First-principles data

[DFT-PBEsol] W2N in I4_1/amd, tetragonal (remark: not checked against measurements; the lattice has imaginary phonons at 295 K in one or more functionals): Fermi surface area (both spin channels included) = 37.6 Å⁻², mean Fermi velocity vF = 5.36 ×10⁵ m/s, DOS at EF = 0.563 states/(eV atom)
[DFT (r2SCAN)] LuRu in Pm-3m (remark: not checked against measurements): Fermi surface area (both spin channels included) = 43.5 Å⁻², mean Fermi velocity vF = 7.70 ×10⁵ m/s, DOS at EF = 0.763 states/(eV atom)